First-principles data

With MACE-MPA-0 (machine-learned potential), we obtain for Nb2TiVSe8 (C2/m) (+0.75% biaxial strain in the (001) plane) an energy relative to the unstrained cell of 0.845 meV/atom and a mean in-plane stress, positive in tension of 0.807 GPa.
With PET-OMat-S (machine-learned potential), we obtain for orthorhombic Al2In2Ba (#44) ((001) plane strained biaxially by +3.6%) an energy relative to the unstrained cell of 10.59 meV/atom and a mean in-plane stress, positive in tension of 1.411 GPa.